DFT results

According to r2SCAN+U, ScV2O4 (I41/amd) has a CIELAB lightness L* of 45, a CIELAB a* of 0.00, a color parameter b* of -7 and a CIELAB chroma C* of 7.

At the DFT (r2SCAN) level, HfRh2Ba3O9 (#164) shows a Ba 5p orbital occupancy per atom of 5.9, a DOS-weighted average of E − EF over occupied Ba 5p states of -11.35 eV, a Rh 4d orbital occupancy per atom of 7.0, a DOS-weighted average of E − EF over occupied Rh 4d states of -3.68 eV, a Hf 5d orbital occupancy per atom of 1.9 and a DOS-weighted average of E − EF over occupied Hf 5d states of -4.23 eV.

According to DFT (r2SCAN), Zn3RhLa2Ge4 (#115) has a CIELAB lightness L* of 82, a CIELAB a* of -2, a color parameter b* of 6 and a CIELAB chroma C* of 7.

According to r2SCAN+rVV10, C12H18Cd3N12O2S4 (#2) has an E_form of -0.16 eV/atom.